Simulation summary

1. gas-phase CH3CH2I activation by Ir(CH2CHCH2)(CO)2 through oxidative addition to yield Ir(CH2CHCH2)(C2H5)I(CO)2: ωB97X-D3(BJ) Hirshfeld atomic charge on iridium in reactant 1 0.00 e, d(C–I) of the reacting bond in the second reactant 2.13 Å, Mayer bond order of the second reactant's reacting carbon–iodine bond 1.03, q_Hirshfeld(C) at the reaction site in reactant 2 -0.08 e
2. gas-phase oxidative addition IrCp(CO) + GeH4 → IrH(GeH3)Cp(CO): ωB97X-D3(BJ) Hirshfeld atomic charge on iridium in reactant 1 0.03 e, d(Ge–H) of the reacting bond in the second reactant 1.53 Å, Mayer bond order of the second reactant's reacting germanium–hydrogen bond 0.96, Hirshfeld charge at the Ge center of the second reactant 0.24 e
3. the gas-phase oxidative addition IrH(CO)3 + CH3OH → IrH2(CH3O)(CO)3: ωB97X-D3(BJ) Hirshfeld atomic charge on iridium in reactant 1 -0.10 e, d(O–H) of the reacting bond in the second reactant 0.96 Å, Mayer bond order of the second reactant's reacting oxygen–hydrogen bond 0.98, Hirshfeld charge at the O center of the second reactant -0.26 e